Simulation summary

- hexagonal AlMgY (101̄0) surface (space group P6̄2m), Al-terminated, with Y beneath: r²SCAN electron work function 3.92 eV
- BiPd2O4 (space group P-1), (001) surface, ending in BiO over O: r²SCAN electron work function 5.43 eV
- rhombohedral CoRu₃Y₂ (101̄1) surface (space group R3̄m), terminated by half a plane of Ru, with Y beneath: r²SCAN electron work function 2.86 eV
- Ba6In5N (space group R-3c), (10-11) surface, ending in Ba (out of Ba2In) over Ba and N: r²SCAN electron work function 2.33 eV
- monoclinic MnPt₅ (010) surface (space group C2/m), terminated by 2 Pt, with 2 Pt beneath: r²SCAN electron work function 5.39 eV
- cubic La₆Mg₂₃Sb (111) surface (space group Fm3̄m), terminated by 3 Mg, with Mg beneath: r²SCAN electron work function 3.37 eV
- Sr2CoOsO6 (space group I4/m), (001) surface, ending in Sr2O2 over CoOsO4: r²SCAN electron work function 2.90 eV
- orthorhombic ScSn₃ (001) surface (space group Cmcm), ScSn₃-terminated, with ScSn₃ beneath: r²SCAN electron work function 4.19 eV